Calculated properties

Q: What does harmonic transition-state theory on RPBE//rev-vdW-DF2 give for the decomposition step of surface-bound cyclic C(CHCH2)CHCHCHCH to cyclic C(CHCH)CHCHCHCH plus adsorbed H on Rh(100)?
A: The lg(k_fwd/s⁻¹) at 200 °C is 7.4, the lg(k_fwd/s⁻¹) at 300 °C is 8.4, the lg(k_fwd/s⁻¹) at 400 °C is 9.0 and the log10 of the site-normalized backward rate constant in s⁻¹ at unit coverages, 300 °C is 8.5.

Q: What does harmonic transition-state theory on r2SCAN+rVV10//rev-vdW-DF2 give for the reaction AlH3(N(CH3)3)* → AlH2(N(CH3)3)* + H* on Ir(111) precovered with 2.5 Me-amd per nm² (1.61 nm² cell, Me-amd: N,N'-dimethylacetamidinate) (remark: the same calculation in rev-vdW-DF2 missed its lab check on clean surfaces' barriers; it may split as it lands; may be too fast, as any rise to the separated fragments isn't counted)?
A: The lg(k_fwd/s⁻¹) at 200 °C is 10.9, the lg(k_fwd/s⁻¹) at 300 °C is 11.3 and the lg(k_fwd/s⁻¹) at 400 °C is 11.7.

Task: estimate the harmonic transition-state theory on optB88-vdW//rev-vdW-DF2 result for the reaction SiH3OC(CH3)(CHC(CH3)(O))* → acac* + SiH3* on Ru(10-11) (acac: acetylacetonate) (remark: the same calculation in rev-vdW-DF2 missed its lab check on barriers; a lower, chelated state may have been missed; the path may rise further; it probably has a faster way to split; only an estimate, as no saddle converged).
Answer: lg(k_fwd/s⁻¹) at 200 °C 12.6, lg(k_fwd/s⁻¹) at 300 °C 12.6 and lg(k_fwd/s⁻¹) at 400 °C 12.7